the Sn(N(CH3)2)3(SiH3) + SiH3N(CH3)2 product channel of the gas-phase Sn(N(CH3)2)4 + Si2H6 reaction was studied in PBE0-D3(BJ)//ωB97X-D3(BJ) (remark: not checked against measurements), where its enthalpy of activation at 298 K (singlet pathway, from separated reactants) equals 66.0 kJ mol⁻¹.

Within PW6B95-D3(BJ)//ωB97X-D3(BJ), the gas-phase abstraction by CH3 from the iridium dicarbonyl Ir(EtCp)(CO)2, yielding Ir(cyclo[C(CH2CH2)CHCHCHCH])(CO)2 and CH4 (remark: the same calculation in ωB97M-V missed its lab check on activation energies) is found to have an enthalpy of activation at 298 K (doublet pathway, from separated reactants) of 42.9 kJ mol⁻¹.

Within ωB97M-V//ωB97X-D3(BJ), Al(CH3)2(NH2) + NH3 → Al(CH3)(NH2)2 + CH4 (gas-phase protonolysis) (remark: this method missed its lab check on activation energies) is found to have an enthalpy of activation at 298 K (singlet pathway, from separated reactants) of 38.3 kJ mol⁻¹.

Within PBE0-D3(BJ)//ωB97X-D3(BJ), the gas-phase protolysis SiH3N(CH3)2 + CH3CH2OH → SiH3OCH2CH3 + HN(CH3)2 (remark: the same calculation in ωB97M-V missed its lab check on activation energies) is found to have an enthalpy of activation at 298 K (singlet pathway, from separated reactants) of 43.8 kJ mol⁻¹.

Within PBE0-D3(BJ)//ωB97X-D3(BJ), the gas-phase protolysis Pt(CH3)3Cp + HBr → Pt(CH3)3Br + CpH (remark: the same calculation in ωB97M-V missed its lab check on activation energies) is found to have an enthalpy of activation at 298 K (singlet pathway, from separated reactants) of 58.4 kJ mol⁻¹.

the gas-phase protolysis MoH2(EtCp)2 + HI → MoH2(EtCp)I + EtCpH (EtCpH: 1-ethylcyclopentadiene) was studied in PW6B95-D3(BJ)//ωB97X-D3(BJ) (remark: the same calculation in ωB97M-V missed its lab check on activation energies), where its enthalpy of activation at 298 K (singlet pathway, from separated reactants) equals 167.4 kJ mol⁻¹.

Within ωB97M-V//ωB97X-D3(BJ), the gas-phase ligand exchange Cu(acac)2 + Al(CH3)3 → Cu(acac)(CH3) + Al(acac)(CH3)2 (acac: acetylacetonate) (remark: not checked against measurements) is found to have an enthalpy of activation at 298 K (doublet pathway, from separated reactants) of -10.8 kJ mol⁻¹.

Within r2SCAN-D4//ωB97X-D3(BJ), the gas-phase ligand exchange GaH2(C2H5) + SiH4 → GaH3 + SiH3CH2CH3 (remark: not checked against measurements) is found to have an enthalpy of activation at 298 K (singlet pathway, from separated reactants) of 93.2 kJ mol⁻¹.